Computed values

When the V–Tc pair (neutral atoms, isolated) (lowest electronic state found, unrestricted calculation) is calculated with scalar-relativistic r2SCAN, the difference between the numbers of majority- and minority-spin electrons at 0.8 Å is 0.00, the difference between the numbers of majority- and minority-spin electrons at 0.9 Å is 0.00, the difference between the numbers of majority- and minority-spin electrons at 1 Å is 0.00, the difference between the numbers of majority- and minority-spin electrons at 1.1 Å is 0.00, the difference between the numbers of majority- and minority-spin electrons at 1.2 Å is 0.00 and the difference between the numbers of majority- and minority-spin electrons at 1.5 Å is 0.00.
When an isolated pair of neutral Ti and Mn atoms (lowest electronic state found, spin-unrestricted) is calculated with scalar-relativistic r2SCAN, the difference between the numbers of majority- and minority-spin electrons at 1.1 Å is 1, the difference between the numbers of majority- and minority-spin electrons at 1.2 Å is 1, the difference between the numbers of majority- and minority-spin electrons at 1.3 Å is 1, the difference between the numbers of majority- and minority-spin electrons at 1.4 Å is 1 and the difference between the numbers of majority- and minority-spin electrons at 1.5 Å is 1.
When the Be–Ir pair (neutral atoms, isolated) (lowest electronic state found, unrestricted calculation) is calculated with scalar-relativistic r2SCAN, the difference between the numbers of majority- and minority-spin electrons at 0.15 Å is 1, the difference between the numbers of majority- and minority-spin electrons at 0.2 Å is 1, the difference between the numbers of majority- and minority-spin electrons at 0.25 Å is 1, the difference between the numbers of majority- and minority-spin electrons at 0.3 Å is 1, the difference between the numbers of majority- and minority-spin electrons at 0.35 Å is 1 and the difference between the numbers of majority- and minority-spin electrons at 0.4 Å is 1.
We ran scalar-relativistic r2SCAN on the C–Ti pair (neutral atoms, isolated) (lowest electronic state found, unrestricted calculation) and found that its difference between the numbers of majority- and minority-spin electrons at 0.1 Å is 2, its difference between the numbers of majority- and minority-spin electrons at 0.6 Å is 2, its difference between the numbers of majority- and minority-spin electrons at 0.7 Å is 2, its difference between the numbers of majority- and minority-spin electrons at 0.8 Å is 2, its difference between the numbers of majority- and minority-spin electrons at 0.9 Å is 2 and its difference between the numbers of majority- and minority-spin electrons at 1.1 Å is 0.00.
We ran scalar-relativistic r2SCAN on the Se–Ba pair (neutral atoms, isolated) (lowest electronic state found, unrestricted calculation) and found that its difference between the numbers of majority- and minority-spin electrons at 0.3 Å is 2, its difference between the numbers of majority- and minority-spin electrons at 0.35 Å is 2, its difference between the numbers of majority- and minority-spin electrons at 0.4 Å is 0.00, its difference between the numbers of majority- and minority-spin electrons at 0.45 Å is 0.00, its difference between the numbers of majority- and minority-spin electrons at 0.5 Å is 2 and its difference between the numbers of majority- and minority-spin electrons at 0.6 Å is 6.
When the Kr–Cd pair (neutral atoms, isolated) (lowest electronic state found, unrestricted calculation) is calculated with scalar-relativistic ωB97M-V (remark: unlike r2SCAN's), the difference between the numbers of majority- and minority-spin electrons at 0.45 Å is 2, the difference between the numbers of majority- and minority-spin electrons at 0.6 Å is 0.00 and the difference between the numbers of majority- and minority-spin electrons at 0.7 Å is 0.00.
We ran scalar-relativistic CCSD(T) on the Nb–Xe pair (neutral atoms, isolated) (lowest electronic state found, unrestricted calculation) (remark: unlike r2SCAN's) and found that its difference between the numbers of majority- and minority-spin electrons at 1.3 Å is 1, its difference between the numbers of majority- and minority-spin electrons at 1.4 Å is 1, its difference between the numbers of majority- and minority-spin electrons at 1.5 Å is 3, its difference between the numbers of majority- and minority-spin electrons at 1.6 Å is 3 and its difference between the numbers of majority- and minority-spin electrons at 1.8 Å is 3.
We ran scalar-relativistic r2SCAN on the P–Ir pair (neutral atoms, isolated) (lowest electronic state found, unrestricted calculation) and found that its difference between the numbers of majority- and minority-spin electrons at 2 Å is 0.00.
When the Zr–Xe pair (neutral atoms, isolated) (lowest electronic state found, unrestricted calculation) is calculated with scalar-relativistic LDA (remark: unlike r2SCAN's), the difference between the numbers of majority- and minority-spin electrons at 0.6 Å is 2, the difference between the numbers of majority- and minority-spin electrons at 1.1 Å is 0.00, the difference between the numbers of majority- and minority-spin electrons at 1.3 Å is 0.00, the difference between the numbers of majority- and minority-spin electrons at 1.4 Å is 2, the difference between the numbers of majority- and minority-spin electrons at 1.5 Å is 2 and the difference between the numbers of majority- and minority-spin electrons at 1.6 Å is 2.
We ran scalar-relativistic r2SCAN on an isolated pair of neutral Ga and Te atoms (lowest electronic state found, spin-unrestricted) (remark: the basis may hold a barely bound electron too tightly) and found that its difference between the numbers of majority- and minority-spin electrons at 0.4 Å is 1.
We ran scalar-relativistic r2SCAN on the P–Cs pair (neutral atoms, isolated) (lowest electronic state found, unrestricted calculation) and found that its difference between the numbers of majority- and minority-spin electrons at 0.6 Å is 2, its difference between the numbers of majority- and minority-spin electrons at 0.7 Å is 4, its difference between the numbers of majority- and minority-spin electrons at 0.8 Å is 4, its difference between the numbers of majority- and minority-spin electrons at 0.9 Å is 4, its difference between the numbers of majority- and minority-spin electrons at 1 Å is 4 and its difference between the numbers of majority- and minority-spin electrons at 1.1 Å is 0.00.
When an isolated pair of neutral Be and Hg atoms (lowest electronic state found, spin-unrestricted) is calculated with scalar-relativistic PBE0 (remark: unlike r2SCAN's), the difference between the numbers of majority- and minority-spin electrons at 1.5 Å is 0.00.